Calculated properties

We ran r2SCAN-L on InGa4BP6 (Cm) (remark: doubtful: it includes the strain energy of another functional's geometry) and found that its ΔH_f is -0.31 eV atom⁻¹.

When TaAs2 (I4/mmm) is calculated with HSE (remark: doubtful: it includes the strain energy of another functional's geometry), the ΔH_f is -0.33 eV atom⁻¹.

We ran SevenNet-0 (machine-learned potential) on NiSn (P6/mmm) and found that its ΔH_f is -0.27 eV atom⁻¹. As measured, NiSn (phase not stated) has a formation enthalpy of -62.7 kJ/mol, or -0.325 eV/atom (298 K).

When TaW2S4Se2 (Cm) is calculated with rVV10, the ΔH_f is -0.83 eV atom⁻¹.

When Al3PAs2 (C2) is calculated with r2SCAN+rVV10, the ΔH_f is -0.65 eV atom⁻¹.

When PdNi5 (P-3m1) is calculated with HSE (remark: doubtful), the ΔH_f is -0.13 eV atom⁻¹.

We ran r2SCAN+D3(BJ) on Mg3CuO4 (Pm-3m) (remark: doubtful: it includes the strain energy of another functional's geometry) and found that its ΔH_f is -2.51 eV atom⁻¹.

We ran optPBE-vdW on Pb2Ti3O8 (C2/m) (remark: doubtful: it includes the strain energy of another functional's geometry) and found that its ΔH_f is -2.69 eV atom⁻¹.

When TiMo2TaS8 (P-6m2) is calculated with rVV10, the ΔH_f is -1.08 eV atom⁻¹.

We ran DFT-LDA on MgNi6In5 (C2/m) (remark: doubtful: it includes the strain energy of another functional's geometry) and found that its ΔH_f is -0.14 eV atom⁻¹.

We ran r2SCAN+SOC on BaPdSn3 (I4mm) (remark: doubtful: it includes the strain energy of another functional's geometry) and found that its ΔH_f is -0.68 eV atom⁻¹.

We ran SevenNet-0 (machine-learned potential) on CrTi2ZrN4 (R3m) and found that its ΔH_f is -1.36 eV atom⁻¹.

We ran WC on RuRhCo2Ni (Cm) (remark: doubtful: it includes the strain energy of another functional's geometry) and found that its ΔH_f is 0.11 eV atom⁻¹.

We ran RPA@r2SCAN on Ba2TiSnO6 (Fm-3m) and found that its ΔH_f is -2.95 eV atom⁻¹.

We ran DFT-LDA on NiAsO4 (I41md) (remark: doubtful: it includes the strain energy of another functional's geometry) and found that its ΔH_f is -1.27 eV atom⁻¹.

We ran HSE on HfRh2Al5 (I4/mmm) (remark: doubtful: it includes the strain energy of another functional's geometry) and found that its ΔH_f is -0.88 eV atom⁻¹.

When ordered Sc6IrTe1.5Se0.5 (P-6) is calculated with r²SCAN, the ΔH_f is -0.96 eV atom⁻¹.

When Sc3Ru2Al (P4/mmm) is calculated with GGA-PBEsol, the ΔH_f is -0.56 eV atom⁻¹.

We ran GGA-PBEsol on BaCa2Ni3Sn3Ge6 (Fmm2) and found that its ΔH_f is -0.45 eV atom⁻¹.

When NbVSb4 (Cm) is calculated with MACE-MPA-0 (machine-learned potential), the ΔH_f is -0.16 eV atom⁻¹.

When ordered Pt2Ge0.2Si0.8 (C2/m) is calculated with GGA-PBEsol, the ΔH_f is -0.68 eV atom⁻¹.

When Mg2BiPO6 (Cmcm) is calculated with r²SCAN, the ΔH_f is -2.55 eV atom⁻¹.

When PdZnIn4 (P4/mmm) is calculated with r²SCAN, the ΔH_f is -0.26 eV atom⁻¹.

When Ba4CoNi3Ga8 (Cm) is calculated with GGA-PBEsol, the ΔH_f is -0.42 eV atom⁻¹.